Calculated properties

Compound	Symmetry	System	Theory	Remark	Result
hexagonal La2O3	P-3m1	Sr on La's site next to Sr on La's site	HSE06	the host may rearrange around Sr_La–Sr_La(+1); a lower state of Sr_La–Sr_La(+1) may be missing	total magnetic moment in charge state +1 1 μ_B
ScB9N	R-3m, no. 166	Cu as a dilute alloying solute	r2SCAN	it replaces Sc; with a chemical potential of -3.3 eV for the replaced atom	solution energy relative to the elemental solute 0.06 eV
RhPSe	P213, no. 198	O-for-Se substitution, in the growth regime where the defect forms most readily	r²SCAN with HSE06 band edges	-	defect formation energy ΔH_D,q (q = 0, E_F = E_V) 1.61 eV
vanadium arsenide (VAs)	Cmcm, no. 63	(111) face, top layer a half layer of V, then As	r2SCAN	-	mean of the two principal surface stresses (tension positive) -0.1 N/m